DFT results

α-Al2O3 in R-3c, Si_Al–Zn_Al complex, charge +1, spin 1/2, about C1 symmetry, nucleus: Si with 6 O at 1.73 to 1.88 Å, part of the defect, 3.23 Å from the atom with the most spin by PBEsol on HSE06 geometries → net spin on the atom (in its Voronoi cell) 0.000 electrons
4H-SiC, Al_Si–F_C complex, 4H polytype, charge +1, spin 1/2, on the hexagonal site of Si and the quasi-cubic site of C, about Cs symmetry, nucleus: Si with 4 C at 1.84 to 1.90 Å, 3.15 Å from the atom with the most spin by r2SCAN on HSE06 geometries (remark: this charge is never the stable one) → net spin on the atom (in its Voronoi cell) 0.018 electrons
GaP, Os_Ga defect, charge 0, spin 1/2, about C3v symmetry, nucleus: Ga with 4 P at 2.36 Å, 7.78 Å from the atom with the most spin, mean of 3 alike by r2SCAN on HSE06 geometries → net spin on the atom (in its Voronoi cell) 0.005 electrons
ZrHfO4 in Pc, La_Hf–La_Zr complex, polar orthorhombic phase, Hf and Zr in alternate (001) planes, charge -1, spin 1/2, about C1 symmetry, nucleus: La with 8 O at 2.22 to 3.00 Å, part of the defect, 6.36 Å from the atom with the most spin by DD-PBE0 on HSE06 geometries (remark: this charge is never the stable one; the defect's images may have set the spin's place) → net spin on the atom (in its Voronoi cell) 0.000 electrons
α-quartz SiO2, Zr_Si–Cu_i complex, charge +2, spin 1/2, about C1 symmetry, nucleus: Zr with 4 O at 1.88 to 2.06 Å, part of the defect, 3.0 Å from the atom with the most spin by HSE06 → net spin on the atom (in its Voronoi cell) -0.003 electrons, net s spin on the atom (in its PAW sphere) -0.001 electrons, net d spin on the atom (in its PAW sphere) -0.003 electrons
Si, Pt_Si–Zn_Si complex, charge -1, spin 1/2, about Cs symmetry, nucleus: Si with 1 Pt at 2.34 Å and 3 Si at 2.35 to 2.36 Å, 2.34 Å from the atom with the most spin by r2SCAN on HSE06 geometries (remark: sensitive to the k-mesh) → net spin on the atom (in its Voronoi cell) 0.182 electrons
ferroelectric orthorhombic HfO2, Sc_Hf–Ta_Hf complex, charge +1, spin 1/2, about C1 symmetry, nucleus: Ta with 7 O at 1.89 to 2.21 Å, part of the defect, 3.48 Å from the atom with the most spin by PBEsol on HSE06 geometries (remark: the electron may be partly the host's own) → net spin on the atom (in its Voronoi cell) -0.001 electrons
zinc-blende SiGe, Ta_Si defect, an ordered alloy, charge -1, spin 1, about Td symmetry, nucleus: Ta with 4 Ge at 2.52 Å, part of the defect and with the most spin by PBEsol on HSE06 geometries → net spin on the atom (in its Voronoi cell) 1.111 electrons